Simulation summary

r2SCAN+rVV10 run on pristine Ru(0001), reaction Hf(NMe2)4 → C8H23HfN4* + H* (by C-H scission; Hf(NMe2)4 = tetrakis(dimethylamido)hafnium) at a full inhibitor layer of butylamine (bound by BuNH2 → C4H10N* + ½ H2; 2.5 per nm²), less one molecule per cell,, 1.57 nm² cell finished: C–H distance between the reacting atoms in the transition state = 1.50 Å, H–Ru distance between the reacting atoms in the transition state = 1.65 Å, C–Ru distance between the reacting atoms in the transition state = 2.26 Å